Simulation summary

CdHg2Te3 in P3m1, #156, (11-20)-oriented surface, thickness t = 9.2 Å | PBEsol | ionization potential: 5.0 eV
CoSO in P3m1, sheet, 1 layer | rev-vdW-DF2 | cleavage energy: 0.6 J/m²
W4MoS10 in Cm, #8, two-dimensional (2D) nanosheet, thickness of 2 layers | PBE+D3(BJ) | calculated band gap: 1.3 eV
LiHg3 in P63/mmc, Cu substituting for Li, under +1.2% of biaxial strain in the (0001) plane, 1 in 6 | PET-OMAD-S (machine-learned potential) | substitution energy: 1.7 eV